Simulation summary

When monoclinic CaAgAuGeS2Se2 [No. 5] is calculated with TM, the hole effective mass mh* harmonically averaged over directions is 0.540 m_e. We ran r²SCAN on neutral antisite Rh on the Ti sublattice in tetragonal TiRhCoIn [No. 119] (32-atom cell) and found that its avg. 1NN radial relaxation around the defect (+ outward, − inward) is 0.003 Å and its largest displacement of a host atom is 0.024 Å. When the (100) surface of HfZrCoSi2 [I-4m2] (3.8 Å film) is calculated with GGA-PBEsol, the avg. NN distance rNN is 2.464 Å, the vertical distance between the film's topmost and bottommost nuclei is 3.183 Å and the minimum atomic pair distance r_min is 2.333 Å. When a neutral vacancy on the Fe sublattice in trigonal Ba3CaFe2O9 [No. 164] (30-atom cell) is calculated with r2SCAN-L, the total magnetic moment per cell is 1.981 μB and the maximum site-projected spin moment is 2.238 μB.